Simulation summary

ωB97X-D3(BJ) run on gaseous Pd(PF3)3⁻, doublet, anion of: tris(trifluorophosphine)palladium finished: zero-point energy = 0.803 eV
ωB97X-D3(BJ) run on gaseous TeH(SiH3)⁺, doublet, cation of: hydrido(silyl)tellurium finished: zero-point energy = 0.860 eV, lowest harmonic wavenumber = 132 cm-1, highest harmonic wavenumber = 2340 cm-1